[r2SCAN meta-GGA] amorphous Ga-Zn mixed oxide with a molar Ga-to-Zn ratio of 2:1, O atom (bonded to 2 Ga and 1 Zn; 3.09 Å from the defect) at an O vacancy holding two H (charge +2; as one H on metal and a hydroxyl; the missing O was bonded to 2 Ga and 1 Zn; nearest metals Ga at 1.7 Å, Zn at 2.0 Å, Ga at 2.5 Å, Zn at 2.9 Å and Ga at 3.1 Å) (remark: not checked against measurements; a learned potential made the glass; includes a lasting rearrangement of the glass; without the cell's charged background, about 0.2 eV higher per unit of positive charge; with the core hole its sign may differ): initial-state O 1s binding-energy shift (relative to its element's mean in the defect-free film) = 0.48 eV, initial-state O 1s binding-energy shift (relative to the same atom without the defect) = 0.54 eV
[r2SCAN meta-GGA] amorphous 4:1:1 indium-gallium-zinc oxide, O atom (bonded to 3 In; to 4 In without the defect; 2.81 Å from the defect) at interstitial H (charge -1; as a hydroxyl; nearest metals Ga at 2.4 Å, In at 2.7 Å, In at 2.7 Å, In at 2.9 Å and In at 3.1 Å) (remark: not checked against measurements; a learned potential made the glass; metals trap two of the electrons, and in HSE06 such forms are almost never as stable as charge +1; includes a lasting rearrangement of the glass; without the cell's charged background, about 0.2 eV higher per unit of positive charge; with the core hole its sign may differ): initial-state O 1s binding-energy shift (relative to its element's mean in the defect-free film) = -0.09 eV, initial-state O 1s binding-energy shift (relative to the same atom without the defect) = -0.50 eV
[r2SCAN meta-GGA] amorphous In-Ga oxide (In:Ga = 2:1), O atom (bonded to 2 In and 2 Ga; 3.29 Å from the defect) at an O vacancy (charge 0; the missing O was bonded to 3 In; nearest metals In at 1.7 Å, In at 2.0 Å, In at 2.2 Å, In at 3.2 Å and In at 3.3 Å) (remark: not checked against measurements; a learned potential made the glass; with the core hole its sign may differ): initial-state O 1s binding-energy shift (relative to its element's mean in the defect-free film) = 0.34 eV, initial-state O 1s binding-energy shift (relative to the same atom without the defect) = 0.07 eV
[r2SCAN meta-GGA] amorphous 1:3:6 indium-gallium-zinc oxide, O atom (bonded to 2 Ga and 1 Zn; 3.66 Å from the defect) at an O vacancy (charge 0; the missing O was bonded to 1 Ga and 3 Zn; nearest metals Ga at 1.4 Å, Zn at 1.7 Å, Zn at 1.8 Å, Zn at 2.5 Å and Zn at 3.5 Å) (remark: not checked against measurements; a learned potential made the glass; with the core hole its sign may differ): initial-state O 1s binding-energy shift (relative to its element's mean in the defect-free film) = 0.26 eV, initial-state O 1s binding-energy shift (relative to the same atom without the defect) = -0.21 eV
[r2SCAN meta-GGA] amorphous Ga-Zn mixed oxide with a molar Ga-to-Zn ratio of 1:5, O atom (bonded to 4 Zn; 2.53 Å from the defect) at an O vacancy holding two H (charge 0; as two H on metals; the missing O was bonded to 4 Zn; nearest metals Zn at 1.6 Å, Zn at 2.1 Å, Zn at 2.1 Å, Zn at 2.7 Å and Zn at 3.5 Å) (remark: not checked against measurements; a learned potential made the glass; includes a lasting rearrangement of the glass; with the core hole its sign may differ): initial-state O 1s binding-energy shift (relative to its element's mean in the defect-free film) = 0.13 eV, initial-state O 1s binding-energy shift (relative to the same atom without the defect) = -0.14 eV
[r2SCAN meta-GGA] amorphous In-Ga mixed oxide with a molar In-to-Ga ratio of 1:5, O atom (neighbours Ga at 1.83 Å (which has 4 O), Ga at 1.89 Å (5 O), In at 2.14 Å (5 O)), defect-free, quenched sample 4 (remark: not checked against measurements; a learned potential made the glass): initial-state O 1s binding-energy shift (relative to its element's mean in the defect-free film) = -0.08 eV
[r2SCAN meta-GGA] amorphous In-Zn mixed oxide with a molar In-to-Zn ratio of 5:1, O atom (bonded to 4 In; 2.94 Å from the defect) at interstitial H (charge -1; as H on metal; nearest metals In at 1.8 Å, In at 1.9 Å, In at 2.1 Å, Zn at 3.1 Å and In at 3.4 Å) (remark: not checked against measurements; a learned potential made the glass; the structure isn't a minimum in HSE06; usually not the lowest form at this charge; without the cell's charged background, about 0.2 eV higher per unit of positive charge; with the core hole its sign may differ): initial-state O 1s binding-energy shift (relative to its element's mean in the defect-free film) = 0.48 eV, initial-state O 1s binding-energy shift (relative to the same atom without the defect) = 0.07 eV
[r2SCAN meta-GGA] amorphous 2:1:1 indium-gallium-zinc oxide, O atom (bonded to 3 In and 1 Zn; 3.66 Å from the defect) at an O vacancy with one H 2.1 Å away (charge -1; as H on metal; the missing O was bonded to 2 In and 1 Ga; the metals nearest to the vacant site are Ga at 1.5 Å, In at 1.7 Å, In at 2.3 Å, Ga at 3.8 Å and In at 3.9 Å) (remark: not checked against measurements; a learned potential made the glass; metals trap two of the electrons, and in HSE06 such forms are almost never as stable as charge +1; without the cell's charged background, about 0.2 eV higher per unit of positive charge; with the core hole its sign may differ): initial-state O 1s binding-energy shift (relative to its element's mean in the defect-free film) = -0.10 eV, initial-state O 1s binding-energy shift (relative to the same atom without the defect) = -0.34 eV